{"compound": "lanthanum platinum germanide (LaPtGe₂)", "space_group": "Cmcm", "method": "vdW-DF-cx", "N(E) within ~0.2 eV of EF [states/eV per atom]": 0.368}
{"compound": "scandium zirconium arsenide (Sc₂ZrAs₃)", "space_group": "I4/mmm", "method": "hybrid DFT (HSE06)", "N(E) within ~0.2 eV of EF [states/eV per atom]": 0.229}
{"compound": "VC", "space_group": "Cmcm", "system": "on the lattice of VB", "method": "DFT (LDA)", "N(E) within ~0.2 eV of EF [states/eV per atom]": 0.765, "avg. Fermi velocity vF [10⁵ m/s]": 3.668}
{"compound": "TaNbCo2Si4", "space_group": "P-4m2", "method": "DFT (r2SCAN)", "N(E) within ~0.2 eV of EF [states/eV per atom]": 0.735}
{"compound": "Hg₂Sn₂TeSSe₂", "space_group": "Cm", "method": "r2SCAN+rVV10", "N(E) within ~0.2 eV of EF [states/eV per atom]": 0.212}
{"compound": "intermetallic ZrGaMg₂", "space_group": "I4/mmm", "system": "on the lattice of ZrGaAl2", "method": "DFT (PBEsol)", "N(E) within ~0.2 eV of EF [states/eV per atom]": 0.890, "avg. Fermi velocity vF [10⁵ m/s]": 3.660}
{"compound": "LaRhAuGa2", "space_group": "P4/nmm", "method": "hybrid DFT (HSE06)", "N(E) within ~0.2 eV of EF [states/eV per atom]": 0.558}
{"compound": "intermetallic HfNi₇", "space_group": "P-6m2", "system": "+3.6% shear strain between [1-100] and [0001]", "method": "DFT (r2SCAN)", "N(E) within ~0.2 eV of EF [states/eV per atom]": 1.312, "spin polarization near EF [%]": -71.82, "largest atomic spin magnetic moment [μ_B]": 0.662}
{"compound": "YScTi₂V₂Ir₄", "space_group": "C222", "system": "-4.5% biaxial strain in the (001) plane, other dimensions held", "method": "MVS", "N(E) within ~0.2 eV of EF [states/eV per atom]": 0.595}
{"compound": "cobalt platinum palladium silicide (CoPtPd₂Si₅)", "space_group": "P3m1", "system": "-3% uniaxial strain along [0001]", "method": "HSEsol+SOC", "N(E) within ~0.2 eV of EF [states/eV per atom]": 0.309, "energy difference ΔE with respect to the unstrained lattice [meV per atom]": 5.696, "axial stress under uniaxial loading (tensile positive) [GPa]": -3.532}
{"compound": "VNbO4", "space_group": "P-4m2", "method": "rev-vdW-DF2", "N(E) within ~0.2 eV of EF [states/eV per atom]": 0.275, "spin polarization near EF [%]": 80.65, "largest atomic spin magnetic moment [μ_B]": 1.729}
{"compound": "TiSnS₂Se₂", "space_group": "P-3m1", "method": "vdW-DF-cx", "N(E) within ~0.2 eV of EF [states/eV per atom]": 0.131}
{"compound": "Hf₃S₄Te₂", "space_group": "C2/m", "method": "rVV10", "N(E) within ~0.2 eV of EF [states/eV per atom]": 0.159}
{"compound": "tin germanide (SnGe₃)", "space_group": "R3m", "system": "at 0.5 GPa", "method": "DFT (PBEsol)", "N(E) within ~0.2 eV of EF [states/eV per atom]": 0.062}
{"compound": "intermetallic MoRu₆Co", "space_group": "Cmm2", "system": "+1.6% uniaxial strain along [010], other dimensions held", "method": "DFT (r2SCAN)", "N(E) within ~0.2 eV of EF [states/eV per atom]": 0.985, "energy difference ΔE with respect to the unstrained lattice [meV per atom]": 6.096, "axial stress under uniaxial loading (tensile positive) [GPa]": 9.209}
{"compound": "chromium manganese aluminum boride (CrMn₂AlB₄)", "space_group": "Pmmm", "method": "DFT (PBEsol)", "N(E) within ~0.2 eV of EF [states/eV per atom]": 0.670, "G_VRH [GPa]": 164.2, "Young's modulus (Voigt–Reuss–Hill average) [GPa]": 399.2, "Voigt-Reuss-Hill Poisson ratio ν_VRH": 0.216, "aggregate compressional wave velocity VP [km/s]": 8.818, "isotropic aggregate VS [km/s]": 5.308}
{"compound": "Ni5TlP", "space_group": "P4/mmm", "method": "HSE12s+SOC", "N(E) within ~0.2 eV of EF [states/eV per atom]": 0.135}
{"compound": "As₂Te₅", "space_group": "C2/m", "system": "-1% biaxial strain in the (100) plane", "method": "SOGGA", "N(E) within ~0.2 eV of EF [states/eV per atom]": 0.107}
{"compound": "Y2GaAl4Si", "space_group": "Amm2", "system": "+1.5% biaxial strain in the (001) plane, other dimensions held", "method": "DFT (PBEsol)", "N(E) within ~0.2 eV of EF [states/eV per atom]": 0.254, "mean biaxial stress (tension positive) [GPa]": 2.405}
{"compound": "barium aluminum oxide (Ba₂AlO₄)", "space_group": "I4/mmm", "system": "on the lattice of Ba2InO4", "method": "SCAN+rVV10", "N(E) within ~0.2 eV of EF [states/eV per atom]": 0.933}
{"compound": "IrNi2Cu2Al5", "space_group": "P4mm", "method": "vdW-DF-cx", "N(E) within ~0.2 eV of EF [states/eV per atom]": 0.277}
{"compound": "intermetallic HfPd₄Al₃", "space_group": "R-3m", "method": "WC", "N(E) within ~0.2 eV of EF [states/eV per atom]": 0.486}
{"compound": "Nb₃TiC₂Ge₂", "space_group": "P3m1", "method": "rMS-RPBEl", "N(E) within ~0.2 eV of EF [states/eV per atom]": 0.471}
{"compound": "calcium copper arsenide (CaCuAs)", "space_group": "P-6m2", "method": "SCAN+rVV10", "N(E) within ~0.2 eV of EF [states/eV per atom]": 0.257, "avg. Fermi velocity vF [10⁵ m/s]": 4.233}